Calculated properties

1. ScHf2Zn9 (C2/m), Cd substituting for Zn (site 2 of 3), 1 in 27: r2SCAN+SOC density of states N(E) averaged over approximately EF ± 0.4 eV 0.580 states/eV per atom
2. (010)-oriented monoclinic YPdGe2 surface (P2_1/m, no. 11), film 8.5 angstroms in thickness: r2SCAN+D3(BJ)-ATM density of states N(E) averaged over approximately EF ± 0.2 eV 0.451 states/eV per atom